Simulation summary

Within r2SCAN meta-GGA, substitutional Hg on the Al site (site 1 of 2) in tetragonal TiNbAl<sub>2</sub> (space group I-4m2, tetragonal) (1-in-18 replacement) is found to have a cell parameter a of 3.880 Å, a unit-cell parameter c of 8.805 Å, an avg. dopant–NN distance (12 neighbors) of 2.910 Å and a relative variation of the volume per atom of 0.745 %. Within r2SCAN meta-GGA, substitutional Cd on the Sb site in tetragonal TiPd<sub>5</sub>Sb (space group P4/mmm, tetragonal) (1-in-4 replacement) is found to have a cell parameter a of 3.956 Å, a unit-cell parameter c of 7.447 Å, an avg. dopant–NN distance (8 neighbors) of 2.723 Å and a relative variation of the volume per atom of -0.419 %. Neutral H in an interstitial position in trigonal Ba<sub>3</sub>Hf<sub>2</sub>MnO<sub>9</sub> (space group P-3m1, trigonal) (supercell size: 30 atoms) was studied in OFR2, where its total spin moment per cell equals 7 Bohr magnetons and its maximum site-projected spin moment equals 3.531 Bohr magnetons. Within GGA-PBEsol, the cubic HfNH (110) surface (space group F-43m, cubic) (7.0 Å thick layer) is found to have a surface energy per unit area of 1.6 J/m2. the monoclinic Pt<sub>7</sub>Cu<sub>5</sub> (010) surface (space group C2/m, monoclinic) (4.0 Å thick layer) was studied in GGA-PBEsol, where its mean density of states in a window of roughly ±0.2 eV centred on E<sub>F</sub> equals 1.203 states/eV per atom. Within GGA-PBEsol, cubic F6 Na1 Rh1 (space group Fm-3m) is found to have a V/N of 18 Å³ per atom. Within r²SCAN+D3(BJ)-ATM, the half-Heusler TiRhSb (110) surface (10.7 Å thick layer) is found to have an electron affinity χ of 4.1 eV. Within MACE-MPA-0 (machine-learned potential), tetragonal AgCuCdSiTe<sub>4</sub> (space group I-4, tetragonal) is found to have a C<sub>44</sub> of 19.95 GPa and a Poisson's ratio (Voigt–Reuss–Hill average) of 0.339. Within rVV10, monoclinic ScIBr (space group P2<sub>1</sub>/m, monoclinic) is found to have a bulk elastic modulus of 23 GPa. Within BEEF-vdW, substitutional Mg on the Bi site (4-fold site) in monoclinic LaPdBi<sub>2</sub> (space group C2/m, monoclinic) (1-in-16 replacement) is found to have a mean density of states in a window of roughly ±0.4 eV centred on E<sub>F</sub> of 0.552 states/eV per atom. trigonal Ni<sub>2</sub>CuIn<sub>2</sub> (space group P-3m1, trigonal) was studied in SevenNet-0 (machine-learned potential), where its lowest optical phonon frequency at Γ (imaginary shown as negative) equals 87.33 cm^-1. Within r2SCAN meta-GGA, the tetragonal Ti<sub>3</sub>MoRh<sub>2</sub> (110) surface (space group P4/mmm, tetragonal) (8.8 Å thick layer) is found to have a surface energy per unit area of 2.2 J/m2.